Calculated properties

r²SCAN+rVV10 run on germanium (111) surface, fully hydrogen-terminated with one H per top Ge atom, after adsorbing 6.4 H per nm², removal of one surface atom as GeH2(g), 1.25 nm² slab cell (remark: not checked against measurements; a rebuilt layer, which a real surface needn't reach; an upper bound) finished: energy cost of removal at the easiest site found, with any ligands abstracted from the surface = 2.35 eV
RPBE//r²SCAN+rVV10 run on initially clean Nb(110) after adsorption of 6.5 O atoms per nm², removal of one surface atom as Nb(g), 0.92 nm² slab cell (remark: not checked against measurements; an upper bound) finished: energy cost of removal at the easiest site found, with any ligands abstracted from the surface = 6.84 eV